DFT results

Compound & Space group & Case & Method & Remark & Result \\
\hline
SnSe & Fmm2 & at 2 GPa & HSE06 & - & density of states within about 0.2 eV of the Fermi level 0.045 states/eV per atom \\
MgIrCuGa & F-43m & - & MACE-MPA-0 (machine-learned potential) & without LO-TO splitting & top optical phonon 293 cm⁻¹ \\
NiWO4 & P2/c & - & SevenNet-0 (machine-learned potential) & not the ground state & lowest optical phonon at the zone centre (negative if imaginary) 92.64 cm⁻¹ \\
intermetallic AgCu2Al & I-4m2, no. 119 & - & PET-OMat-S (machine-learned potential) & - & elastic constant C44 53.90 GPa; Poisson's ratio (Hill average) 0.384 \\
ordered TiPdIn0.5Ga0.5 & P-6m2, no. 187 & - & PET-OMAD-S (machine-learned potential) & - & lowest optical phonon at the zone centre (negative if imaginary) 61.03 cm⁻¹ \\
intermetallic TiRhCuAl & F-43m, no. 216 & - & HSE06 & - & bulk modulus 176 GPa \\
Br3Te & Cm, no. 8 & at a pressure of 0.5 GPa & rVV10 & without LO-TO splitting & top optical phonon 209 cm⁻¹ \\
Ba2MgCdGa6 & C222 & - & PET-OMAD-S (machine-learned potential) & - & shear modulus (Hill average) 25.63 GPa; Young's modulus (Hill average) 64.54 GPa; highest zone-centre vibration of the computed cell 225.7 cm⁻¹; energy of mixing from BaMgGa3 and BaCdGa3 in the I-4m2 structure 0.004 meV/atom; Poisson's ratio (Hill average) 0.259; longitudinal speed of sound in a polycrystal 3.630 km/s \\
WRh & Pmma & +2.4% biaxial strain in the (010) plane & HISS & without LO-TO splitting & top optical phonon 198 cm⁻¹ \\
tantalum cobalt sulfide TaCo3S4 & P-43m, no. 215 & - & BEEF-vdW & not the ground state & energy of formation -0.5 eV per atom \\
Ag2ZnSiSTe3 & Cm & - & r2SCAN & - & mean electron mass 0.13 electron masses \\
C2HfNb3P2 & P3m1, no. 156 & - & PBEsol & - & volume 14 Å³ per atom \\